First-principles data

Formula, Symmetry, System, Theory, Remark, Surface energy γ [J m-2]
manganese phosphide, "Pnma, #62", "(100) slab, 10.4 Å thick", GGA-PBE, doubtful: it includes the strain energy of another functional's geometry, 2.6